| crystal | symmetry | system | functional | result | experiment |
|---|---|---|---|---|---|
| carbon dioxide (CO$_{2}$) | P4$_{2}$/mnm, No. 136 | - | LDA | isotropic shear modulus μ (Hill approximation) 8.09 GPa; isotropic Young's modulus in the Voigt–Reuss–Hill (VRH) scheme 20.89 GPa; c$_{11}$ 19.45 GPa; c$_{12}$ 13.16 GPa; c$_{13}$ 15.50 GPa | CO2 (solid, Pa-3): Young's modulus 13.12 GPa (80 K) |
| ordered Cr$_{2}$In$_{0.5}$Ga$_{0.5}$ | P4/nmm, No. 129 | - | PET-OMat-S (machine-learned potential) | bulk elastic modulus 117 GPa | - |
| CaYAu2Ga4 | Amm2 | - | LDA+SOC | electronic DOS in a window of about ±0.2 eV centered on the Fermi energy 0.255 states/eV per atom | - |
| ordered Ba$_{0.2}$Ca$_{0.8}$Te$_{0.6}$Se$_{0.4}$ | Cm, No. 8 | +1.2% isotropic strain within the (010) plane | optB88-vdW | theoretical band-gap energy 1.79 eV | - |